DFT results

compound, system, theory, remark, energy of the heaped or upright form less the flat-lying form [eV]
cluster of 4 Ir atoms on Si(111) with each top Si atom bonded to one CH₃, non-reacted adsorption configuration, HSE06+D3(BJ)//r²SCAN+rVV10, the same calculation in r2SCAN+rVV10 missed its lab check; the program warned about an electronic state, -0.65